two-Si-coordinated N dangling bond with extra F near the interface of Si₃N₄ and the polar faces of GaN, 2.7 Å deep in a-Si₃N₄ on Ga-face GaN (0001), interface 1 by HSE06 hybrid DFT (remark: one site in one model; the carrier is trapped on other atoms nearby; the site was built around H, so may be tight; a lower structure may be missing; not checked against measurements) => binding energy (positive if bound) relative to a free F atom (charge 0 before and after) 2.07 eV
V_O + F near the interface of o-HfO₂(100) on amorphous SiO₂, within orthorhombic-phase HfO₂ at a distance of 0.7 Å from interface 1 by HISS (remark: one site in one model; not checked against measurements) => binding energy (positive if bound) relative to a free F atom (charge +1 before and after) 7.15 eV, binding energy (positive if bound) relative to a free F atom (charge 0 before and after) 6.20 eV, binding energy (positive if bound) relative to a free F atom (Fermi level at the CBM of orthorhombic HfO2) 6.57 eV
F-decorated V_N near the interface between Si₃N₄ and the polar Al₀.₂₅Ga₀.₇₅N surfaces, interface 1: metal-face Al₀.₂₅Ga₀.₇₅N(0001)/Si₃N₄, 3.9 Å into Al₀.₂₅Ga₀.₇₅N by HSE06 hybrid DFT (remark: one site in one model; not checked against measurements) => binding energy (positive if bound) relative to a free F atom (charge +2 before and after) 6.20 eV, binding energy (positive if bound) relative to a free F atom (charge +1 before and after) 3.93 eV, binding energy (positive if bound) relative to a free F atom (charge 0 before and after) 4.48 eV, binding energy (positive if bound) relative to a free F atom (Fermi level at the VBM of Al0.25Ga0.75N) 5.51 eV, binding energy (positive if bound) relative to a free F atom (Fermi level at mid-gap of Al0.25Ga0.75N) 4.93 eV, binding energy (positive if bound) relative to a free F atom (Fermi level at the CBM of Al0.25Ga0.75N) 4.04 eV
near-interface Ga dangling bond (three N neighbours) with an extra F, HfO₂ on GaN(0001), depth 0.7 Å in the GaN, Ga-polar (0001) face against HfO₂, interface 1 by HSE06 hybrid DFT (remark: one site in one model; the site was built around H, so may be tight; a lower structure may be missing; the passivant also bonds to other atoms; not checked against measurements) => binding energy (positive if bound) relative to a free F atom (charge 0 before and after) 5.77 eV, binding energy (positive if bound) relative to a free F atom (Fermi level at the VBM of GaN) 2.89 eV, binding energy (positive if bound) relative to a free F atom (Fermi level at mid-gap of GaN) 4.49 eV, binding energy (positive if bound) relative to a free F atom (Fermi level at the CBM of GaN) 5.77 eV
C_O+F near the a-SiO₂/a-InGaZnO₄ interface (model 2), depth in a-InGaZnO₄ = 1.9 Å, relative to interface 1 by r2SCAN meta-GGA (remark: one site in one model; includes a wider rearrangement of the stack; an unsure charge correction; its depth differs with its charge; not checked against measurements) => binding energy (positive if bound) relative to a free F atom (Fermi level at the VBM of amorphous InGaZnO4) 2.97 eV, binding energy (positive if bound) relative to a free F atom (Fermi level at mid-gap of amorphous InGaZnO4) 3.72 eV, binding energy (positive if bound) relative to a free F atom (Fermi level at the CBM of amorphous InGaZnO4) 4.48 eV
SiO₂ on (001) silicon (model 2), Si dangling bond (backed by three Si, a centre of the Pb family) with added F near the interface, located in Si, interface 2 at a distance of 1.3 Å by r2SCAN meta-GGA (remark: one site in one model; the site was built around H, so may be tight; a lower structure may be missing; not checked against measurements) => binding energy (positive if bound) relative to a free F atom (charge 0 before and after) 5.55 eV, binding energy (positive if bound) relative to a free F atom (Fermi level at the VBM of Si) 5.55 eV, binding energy (positive if bound) relative to a free F atom (Fermi level at mid-gap of Si) 5.55 eV, binding energy (positive if bound) relative to a free F atom (Fermi level at the CBM of Si) 5.28 eV
O vacancy with extra F near the As-terminated GaAs(001)/Al₂O₃ interface, 1.8 Å into the amorphous Al₂O₃ from interface 1, the upper (001) face of GaAs terminated in arsenic, against Al₂O₃ by HISS (remark: one site in one model; includes a wider rearrangement of the stack; its depth differs with its charge; not checked against measurements) => binding energy (positive if bound) relative to a free F atom (charge -1 before and after) 6.49 eV, binding energy (positive if bound) relative to a free F atom (Fermi level at mid-gap of GaAs) 5.62 eV, binding energy (positive if bound) relative to a free F atom (Fermi level at the CBM of GaAs) 6.43 eV
near-interface V_O–F complex for a-Al₂O₃ on SnO(001), distance from interface 1 into the SnO: 2.7 Å by HSE06+D3(BJ) (remark: one site in one model; its depth differs with its charge; not checked against measurements) => binding energy (positive if bound) relative to a free F atom (charge 0 before and after) 4.61 eV
•N≡Al3 dangling bond with an added F, near the interface of Al₂O₃ on Al₀.₂₅Ga₀.₇₅N(0001), depth 1.3 Å in the Al₀.₂₅Ga₀.₇₅N, N-polar (000-1) face against Al₂O₃, interface 2 by r2SCAN meta-GGA (remark: one site in one model; the site was built around H, so may be tight; a lower structure may be missing; the passivant doesn't stay bonded at the defect; the defect moves or rebonds away from this site; not checked against measurements) => binding energy (positive if bound) relative to a free F atom (charge -1 before and after) 2.69 eV, binding energy (positive if bound) relative to a free F atom (Fermi level at mid-gap of Al0.25Ga0.75N) 2.69 eV, binding energy (positive if bound) relative to a free F atom (Fermi level at the CBM of Al0.25Ga0.75N) 4.11 eV
near-interface V_As–F defect at Al₂O₃ on the cation-terminated In₀.₅Ga₀.₅As(001) surface, 2.0 Å into In₀.₅Ga₀.₅As from interface 1 (cation-terminated top (001) face of In₀.₅Ga₀.₅As, in contact with Al₂O₃) by r2SCAN meta-GGA (remark: one site in one model; includes a wider rearrangement of the stack; its depth differs with its charge; not checked against measurements) => binding energy (positive if bound) relative to a free F atom (charge +1 before and after) 4.33 eV
•N≡Ga3 dangling bond with an added F, near the interface of Al₂O₃ on GaN(0001), depth 1.3 Å in the GaN, N-polar (000-1) face against Al₂O₃, interface 2 by HISS (remark: one site in one model; the site was built around H, so may be tight; a lower structure may be missing; not checked against measurements) => binding energy (positive if bound) relative to a free F atom (charge 0 before and after) 2.27 eV, binding energy (positive if bound) relative to a free F atom (Fermi level at the VBM of GaN) 2.27 eV